Computed values

r2SCAN gives the (011) surface of Yb3Pd2Ga9 (space group Immm) (ending in half a plane of Ga over Ga and Pd) a surface relaxation Δz of the outer Ga atoms (relative to the slab center, outward positive) of -0.28 Å.
r2SCAN predicts that the (100) surface plane of monoclinic Ag2TeO3 (silver tellurite) (space group P21/c) (Ag2O-terminated, with TeO beneath) has a surface relaxation Δz of the outer Ag atoms (relative to the slab center, outward positive) of -0.32 Å and a surface relaxation Δz of the outer O atoms (relative to the slab center, outward positive) of 0.05 Å.
r2SCAN predicts that the (101) surface plane of orthorhombic Cs2CrO4 (cesium chromate) (space group Pnma) (terminated by 2 O, with Cs beneath) has a surface relaxation Δz of the outer O atoms (relative to the slab center, outward positive) of -0.16 Å.
r2SCAN gives the (10-10) surface of hcp Au (space group P63/mmc) (ending in Au over Au) a surface relaxation Δz of the outer Au atoms (relative to the slab center, outward positive) of -0.15 Å.
r2SCAN predicts that the (10-10) surface of AlTi4N3 (space group P63/mmc) (ending in AlTi2N2 over Ti4N2) has a surface relaxation Δz of the outer Al atoms (relative to the slab center, outward positive) of -0.17 Å, a surface relaxation Δz of the outer Ti atoms (relative to the slab center, outward positive) of -0.15 Å and a surface relaxation Δz of the outer N atoms (relative to the slab center, outward positive) of -0.19 Å.
r2SCAN gives the orthorhombic cobalt diselenide(110) surface (space group Pnnm) (Se-terminated, with Se and 2 Co beneath) a surface relaxation Δz of the outer Se atoms (relative to the slab center, outward positive) of -0.17 Å.
r2SCAN gives the layered perovskite lanthanum dititanate(10-1) surface (space group P21) (O-terminated, with O beneath) a surface relaxation Δz of the outer O atoms (relative to the slab center, outward positive) of -0.05 Å.
r2SCAN predicts that the tetragonal Ba2 Ca1 F2 O2(101) surface (space group I4/mmm) (terminated by a half-occupied layer of CaO, with F beneath) has a surface relaxation Δz of the outer Ca atoms (relative to the slab center, outward positive) of -0.18 Å and a surface relaxation Δz of the outer O atoms (relative to the slab center, outward positive) of -0.18 Å.
r2SCAN predicts that the alpha-BaZn2As2(001) surface (space group Pnma) (Ba-terminated, with As beneath) has a surface relaxation Δz of the outer Ba atoms (relative to the slab center, outward positive) of -0.22 Å.
r2SCAN predicts that the tetragonal C4 Sc1 Ta4(101) surface (space group I4/m) (Ta-terminated, with C and Ta beneath) has a surface relaxation Δz of the outer Ta atoms (relative to the slab center, outward positive) of -0.18 Å.
r2SCAN gives the (101) surface of tetragonal Ruddlesden-Popper Sr3Hf2O7 (space group I4/mmm) (ending in half a plane of Sr over O, Sr and O) a surface relaxation Δz of the outer Sr atoms (relative to the slab center, outward positive) of -0.40 Å.
r2SCAN gives the (101) surface of Ca2ZnN2 (space group I4/mmm) (ending in Ca over N) a surface relaxation Δz of the outer Ca atoms (relative to the slab center, outward positive) of -0.20 Å.
r2SCAN gives the strontium carbide-II(10-1) surface (space group C2/c) (C-terminated, with Sr beneath) a surface relaxation Δz of the outer C atoms (relative to the slab center, outward positive) of -0.08 Å.
r2SCAN gives the orthorhombic Ag1 Au1 Ba4 O6(100) surface (space group Cmcm) (O-terminated, with O and 2 Ba beneath) a surface relaxation Δz of the outer O atoms (relative to the slab center, outward positive) of -0.06 Å.
r2SCAN gives the (101) surface plane of orthorhombic BaSO4 (barium sulfate) (space group Pnma) (Ba-terminated, with 2 O beneath) a surface relaxation Δz of the outer Ba atoms (relative to the slab center, outward positive) of -0.32 Å.
r2SCAN predicts that the (001) surface of W3O7(PO4) (space group P212121) (ending in O over P, O, O, O, W, O, O, WO, O, O, O, W, O, O, W, O, O, O, WO, O, O, W, O, O, O, P, O, O, P, O, O, O, W, O, O, WO, O, O and WO) has a surface relaxation Δz of the outer O atoms (relative to the slab center, outward positive) of 0.04 Å.